Simulation summary

Calculations on AgCuCs6O2 [P-6m2] with PBEsol yield an energy of mixing ΔE_mix (reference states: Cs3AgO and Cs3CuO, both in space group P63/mmc) of 0.271 meV/atom.